Computed values

We ran r²SCAN+rVV10 on ordered CoSe₁.₅S₀.₅ (C2/m) and found that its field gradient Vzz (S) is 1.93 ×10²¹ V/m², its field gradient's asymmetry (S) is 0.42, its quadrupole coupling size (S) is 3.24 MHz and its highest NQR line (S) is 1.66 MHz.